First-principles data

When Hf on Si's site near the interface of monoclinic HfO2(001) on amorphous SiO2 (0.9 Å into the amorphous SiO2 from interface 2, at a site bonded to 4 O, Fermi level at the VBM of monoclinic HfO2, against hcp Hf and Si) is calculated with HSE06 (remark: one site in one model; a hybrid's energy for a metal is a doubtful reference; not checked against measurements), the E_f (q = 0) is -1.53 eV, the E_f (q = -1) is 4.05 eV and the E_f (q = -2) is 10.31 eV.

When SiH adsorbed on Si-terminated Mo3Si(110) precovered with 14.8 Si per nm² (1.35 nm² cell) is calculated with rev-vdW-DF2 (remark: this method missed its lab check on clean surfaces; an adsorbed state may be short-lived; the layer has a lower arrangement that the search missed), the E_form using SiH₄ gas and H₂ gas as references is 0.01 eV and the adsorption energy difference from the bare surface (positive if weaker) is 0.69 eV.

When interstitial Ga near the interface in model 2 of a-SiO₂ on a-InGaZnO₄ (2.3 Å into the amorphous SiO2 from interface 2, bonded to 4 O at charge +3, bonded to 1 O at charge +1, Fermi level at the VBM of amorphous InGaZnO4, against α-Ga) is calculated with HISS (remark: one site in one model; its depth differs with its charge; a hybrid's energy for a metal is a doubtful reference; not checked against measurements), the E_f (q = +2) is -4.82 eV.

We ran RPBE//rev-vdW-DF2 on COOH adsorbed on Ir(111) precovered with 3.9 CO per nm² (1.03 nm² cell) (remark: the same calculation in rev-vdW-DF2 missed its lab check on clean surfaces) and found that its E_f [H₂O(g)/CH₄(g)/H₂(g) reference] is 2.27 eV and its adsorption energy difference from the bare surface (positive if weaker) is 0.37 eV.

When SiH₂CH₃ on Si-terminated tetragonal WSi₂(112) in the presence of preadsorbed fluorine (16.9 × 10¹⁴ atoms/cm²) (simulation cell of 1.24 nm² in the surface plane) is calculated with optB88-vdW//rev-vdW-DF2 (remark: the same calculation in rev-vdW-DF2 missed its lab check on clean surfaces; the surface itself rearranges; the layer rearranges into a lower form than its reference; the layer has a lower arrangement that the search missed; may include a further rebuilding of the surface), the E_f [CH₄(g)/SiH₄(g)/H₂(g) reference] is 0.37 eV.

We ran HSE06 on interstitial Cl in amorphous In-Ga oxide (In:Ga = 1:1) (mean over sites, Fermi level at the conduction band minimum, against ½Cl2) (remark: a learned potential made the glass; not checked against measurements) and found that its E_f (q = -1) is -0.45 eV.

When Mo(PF₃)₃(ads) on Mo₅Si₃(110) with Si termination is calculated with optB88-vdW//rev-vdW-DF2 (remark: the same calculation in rev-vdW-DF2 missed its lab check), the formation energy taking Mo(s), HF(g), PH₃(g) and H₂(g) as the reference states is -7.62 eV.

When SiHCl₂ on Ru/Si-terminated CsCl-type RuSi(110) precovered with 12.3 O atoms per square nanometre (simulation cell of 0.97 nm² in the surface plane) is calculated with optB88-vdW//rev-vdW-DF2 (remark: the same calculation in rev-vdW-DF2 missed its lab check on clean surfaces; the surface itself rearranges; the layer rearranges into a lower form than its reference; the search may have missed a lower arrangement of the layer; may include a further rebuilding of the surface), the E_f [HCl(g)/SiH₄(g)/H₂(g) reference] is -1.82 eV and the adsorption energy difference from the bare surface (positive if weaker) is 1.23 eV.

When interstitial O near the interface of SiO2 on GaN(1-100) (0.7 Å into the amorphous SiO2 from interface 1, bonded to 2 Ga + 1 Si at charge +2, bonded to 1 Ga + 1 Si at charge -2, Fermi level at the VBM of GaN, against O2 molecules) is calculated with r2SCAN (remark: one site in one model; not checked against measurements), the E_f (q = 0) is 0.11 eV, the E_f (q = -1) is 2.33 eV and the E_f (q = -2) is 4.86 eV.

We ran HISS on O interstitial near the interfaces of HfO₂ on SiO₂ on Si(110) (0.7 Å into the amorphous SiO2 from interface 1, the upper (110) face of Si against SiO2, bonded to 2 Si at charge 0, bonded to 2 Si at charge -2, Fermi level at the VBM of Si, against O2 molecules) (remark: one site in one model; the defect moves or rebonds away from this site; not checked against measurements) and found that its E_f (q = 0) is -4.30 eV.

When P atom adsorbed on the Cu(111) surface is calculated with optB88-vdW//rev-vdW-DF2 (remark: the same calculation in rev-vdW-DF2 missed its lab check), the E_form using PH₃ gas and H₂ gas as references is -0.44 eV.

We ran optB88-vdW//rev-vdW-DF2 on cyclo[C(CH)CCHCHCH] adsorbed on Si-terminated PtSi(011) (axes b < a < c) precovered with 15.8 Si per nm² (simulation cell of 1.58 nm² in the surface plane) (remark: the same calculation in rev-vdW-DF2 missed its lab check on clean surfaces; the surface itself rearranges; the search may have missed a lower arrangement of the layer) and found that its E_form using CH₄ gas and H₂ gas as references is 6.57 eV and its adsorption energy difference from the bare surface (positive if weaker) is 0.03 eV.